According to DFT-PBE, ordered BaZr0.5Ti0.5O3 (space group Fm-3m, cubic) has an energy relative to the P4/mmm phase of -10.63 meV per atom. According to DFT-r2SCAN, ordered PbZr0.5Ti0.5O3 (space group R3m, rhombohedral) (remark: doubtful: it includes the strain energy of another functional's geometry) has an energy relative to the P4/mmm phase of -47.94 meV per atom. At the optB88-vdW level, the lithium copper hydride LiCuH2 (space group P63/mmc, hexagonal) (remark: doubtful: it includes the strain energy of another functional's geometry) shows an energy relative to the P4/mmm phase of 75.90 meV per atom. According to DFT-PBEsol, Pb2ZrSnO6 (space group P4mm) (remark: doubtful: it includes the strain energy of another functional's geometry) has an energy relative to the P4/mmm phase of -30.59 meV per atom. According to PET-OMat-S (machine-learned potential), AuIn intermetallic (space group Pm-3m, cubic) has an energy relative to the P4/mmm phase of 1.93 meV per atom. According to RPBE, Sr2ZrHfO6 (space group I4/m) (remark: doubtful: it includes the strain energy of another functional's geometry) has an energy relative to the P4/mmm phase of -29.16 meV per atom. At the PET-OMat-S (machine-learned potential) level, the tungsten rhenium oxide WReO6 (space group P4/mmm, tetragonal) (space group Pmm2 prior to optimization) shows an energy relative to the P4/mmm phase of -0.01 meV per atom. At the LAK level, the calcium lead zirconium oxide CaPbZr2O6 (space group Amm2, orthorhombic) (remark: doubtful: it includes the strain energy of another functional's geometry) shows an energy relative to the P4/mmm phase of -72.69 meV per atom. According to DFT-PBEsol, ordered Mg0.5Zn0.5O (space group P3m1, trigonal) (remark: doubtful: it includes the strain energy of another functional's geometry) has an energy relative to the P4/mmm phase of 4.16 meV per atom. At the SevenNet-l3i5 (machine-learned potential) level, MgIn3 intermetallic (space group I4/mmm, tetragonal) shows an energy relative to the P4/mmm phase of 8.52 meV per atom. According to r²SCAN+D4, ordered Mg0.75Zn0.25O (space group Cmmm, orthorhombic) has an energy relative to the P4/mmm phase of -0.61 meV per atom. According to MACE-MPA-0 (machine-learned potential), the strontium zirconium ruthenium oxide Sr2ZrRuO6 (space group P4/mmm, tetragonal) (initialized in the P4mm phase) has an energy relative to the P4/mmm phase of 0.00 meV per atom.